Calculated properties

## BaCa8As2P4 (P1)
DFT-PBEsol results
one-third of the trace of the high-frequency dielectric tensor: 7.499
long-wavelength refractive index n∞ averaged over polarisation directions: 2.738

## LuInC3N6 (R3, No. 146)
DFT-PBEsol results
one-third of the trace of the high-frequency dielectric tensor: 4.121
long-wavelength refractive index n∞ averaged over polarisation directions: 2.030
ne − no: 0.603